First-principles data

Task: estimate the RPBE//rev-vdW-DF2 result for Mo(N(CH3)2)4 adsorbed on Mo(321) precovered with 3.0 N(CH3)2 per nm² (in-plane cell area 1.67 nm²) (remark: a rough estimate, and no saddle).
Answer: penetration energy of the molecule through the preadsorbed layer vs. gas phase 5.06 eV

Q: What does RPBE//rev-vdW-DF2 give for IrCl(CO)3/IrSi(011) (b < a < c setting, Si-terminated) with 7.6 I/nm² preadsorbed (in-plane cell area 1.57 nm²) (remark: a rough estimate, and no saddle)?
A: The penetration energy of the molecule through the preadsorbed layer vs. gas phase is 3.43 eV.

Q: What does r2SCAN+rVV10//rev-vdW-DF2 give for TaCl5* on Si-terminated TaSi2(10-12) precovered by CH3* at 6.5 nm⁻² (in-plane cell area 1.53 nm²) (remark: a rough estimate, and no saddle; the path's top lies elsewhere)?
A: The penetration energy of the molecule through the preadsorbed layer vs. gas phase is 0.28 eV.

Q: What does optB88-vdW//rev-vdW-DF2 give for Al(C2H5)3 on Al-terminated theta-phase CuAl2(001) with a preadsorbed chlorine density of 8.2 × 10¹⁴ atoms/cm² (in-plane cell area 1.46 nm²) (remark: a rough estimate, and no saddle)?
A: The penetration energy of the molecule through the preadsorbed layer vs. gas phase is 0.00 eV.